Computed values

A sheet of In2SeS (+2.4% biaxial strain in its plane) was studied in hybrid DFT (HSE06) (remark: doubtful), where its E_vac − E_CBM equals 4.38 eV.

A two-dimensional structure of InGaSe2 (indium gallium selenide) (fixed InGaS2 cell) was studied in DFT (r2SCAN) (remark: doubtful), where its E_vac − E_CBM equals 3.86 eV.

A sheet of Bi4Te3Se3 (+2.25% biaxial strain in its plane) was studied in DFT (PBEsol), where its E_vac − E_CBM equals 5.18 eV.

Within DFT (PBEsol), a two-dimensional structure of ZrTi2SnS8 (zirconium titanium tin sulfide) (+2% in-plane biaxial strain) is found to have an E_vac − E_CBM of 5.86 eV.

A sheet of MoSe2 (+2.4% uniaxial strain in its plane, at right angles to a shortest lattice vector) was studied in DFT (PBEsol), where its E_vac − E_CBM equals 3.91 eV.

A two-dimensional structure of TiHfAs2Br2 was studied in hybrid DFT (HSE06) (remark: doubtful), where its E_vac − E_CBM equals 3.52 eV.

A sheet of InI (+1.6% biaxial strain in its plane) was studied in DFT (PBEsol), where its E_vac − E_CBM equals 2.88 eV.

Within DFT-LDA, a two-dimensional structure of MoTe2 (molybdenum telluride) is found to have an E_vac − E_CBM of 3.89 eV.

Within hybrid DFT (HSE06), a two-dimensional structure of MnBi2S4 (manganese bismuth sulfide) is found to have an E_vac − E_CBM of 4.38 eV.

Within DFT (PBE), a two-dimensional structure of GeSb2SeTe3 (remark: doubtful) is found to have an E_vac − E_CBM of 4.69 eV.

A two-dimensional structure of Y2Se2Te was studied in DFT (PBEsol), where its E_vac − E_CBM equals 4.86 eV.

A two-dimensional structure of GeSb2S4 was studied in HSE06@PBE (remark: doubtful), where its E_vac − E_CBM equals 5.67 eV.

Within hybrid DFT (HSE06), a two-dimensional structure of Bi2SeTe2 is found to have an E_vac − E_CBM of 4.53 eV.

A sheet of BiSbTe3 was studied in DFT (r2SCAN), where its E_vac − E_CBM equals 4.21 eV.

A two-dimensional structure of PtSe2 (platinum selenide) (+1.5% in-plane biaxial strain) was studied in DFT (PBE), where its E_vac − E_CBM equals 4.36 eV.

A sheet of NaSbSeTe was studied in DFT (PBEsol), where its E_vac − E_CBM equals 4.27 eV.